1. clean Cu(100), ordered monolayer of the phosphonic acid C11H25O3P (R-PO(OH)2 → RPO3H* + ½ H2, R = undecyl): BEEF-vdW on rev-vdW-DF2 geometries (remark: not checked against measurements; a small difference, which magnifies errors) incremental reaction energy per added molecule (3.94 → 4.51 nm⁻², negative if exothermic) -2.6 eV